First-principles data

ZnTe (space group F-43m), interstitial H, charge -1 by HSE06 => dNN(H–Zn) 1.73 Å, 2nd shortest H-Zn interatomic distance around H 1.74 Å, d(H–Zn) for the 3rd–4th nearest Zn atoms 2.82 Å, hydrogen–tellurium distance for the 2 closest tellurium neighbors 3.14 Å, d(H–Te) for the 3rd–4th nearest Te atoms 3.16 Å, 5th shortest H–Te interatomic distance 3.16 Å